First-principles data

YAgAu4 (F-43m, cubic) / DFT (r2SCAN) / average net Bader charge per Y atom: 1.87 e / average net Bader charge per Ag atom: -0.03 e / average net Bader charge per Au atom: -0.46 e
KIn4S5Cl (P21/m, monoclinic) / DFT (r2SCAN) / magnitude of the Cl quadrupole coupling constant: 11.8 MHz / highest Cl NQR frequency: 6.09 MHz
CsAsSe2 (P21/c, monoclinic) / r2SCAN+rVV10 / occupied Se 4p band centre relative to the VBM: -1.82 eV
KNI (P21/c) / r2SCAN+rVV10 / average Bader volume per K atom: 22.8 Å^3 / average Bader volume per N atom: 18.3 Å^3 / average Bader volume per I atom: 62.5 Å^3
Zr2Te (C2/m, monoclinic) / DFT (r2SCAN) / imaginary part of the interband dielectric function at 0.5 eV: 50 / imaginary part of the interband dielectric function at 0.75 eV: 38 / imaginary part of the interband dielectric function at 1 eV: 32 / imaginary part of the interband dielectric function at 1.25 eV: 27 / imaginary part of the interband dielectric function at 1.5 eV: 25 / imaginary part of the interband dielectric function at 2 eV: 23
BaSn2BrF5 (P4/nmm) / r2SCAN shifted to the HSE06 gap / ordinary index n_o at 589 nm (E ⊥ c): 2.09 / refractive index for 589 nm light polarised parallel to the c-axis: 1.99
FePt4Cu3 (P4/mmm, tetragonal) / DFT (r2SCAN) / density of states at the Fermi level: 0.31 per eV per atom
Cs2PtC2 (P-3m1, trigonal) / DFT (r2SCAN) / conduction-band effective mass parallel to the ab plane: 1.1 m_e / electron effective mass along c: 0.16 m_e
Cs2NaRhBr6 (P-3m1, trigonal) / r2SCAN+rVV10 shifted to the HSE06 gap / direct optical absorption onset E_onset at 1 μm⁻¹: 3.17 eV / calculated E_onset − E_g: 0.22 eV / direct optical absorption onset E_onset at 10 μm⁻¹: 3.85 eV / optical absorption coefficient for vertical transitions at a wavelength of 589 nm: 0.00 per μm / η_max of an ideal 0.5 μm thick solar cell (direct transitions only): 3.0 %
K3Ca2PuO6 (C2/m, monoclinic) / r2SCAN shifted to the HSE06 gap / refractive index at 589 nm normal to the ab plane: 1.80 / 589 nm refractive index along an indicatrix axis inclined at 9° to b: 1.86 / refractive index at 589 nm in a direction 10° from the a axis: 1.87
CoRh5Ga6 (Immm, orthorhombic) / DFT (r2SCAN) / Co–Ga nearest-neighbor distance: 2.54 Å / Rh–Ga nearest-neighbor distance: 2.57 Å
Ba2RuPtGa6 (R-3m, rhombohedral) / DFT (r2SCAN) / per-atom electron population of the occupied Ga(4s) states: 1.2 / band center ε_4s − E_F of occupied Ga states: -6.53 eV / per-atom electron population of the occupied Ga(4p) states: 2.2 / band center ε_4p − E_F of occupied Ga states: -3.19 eV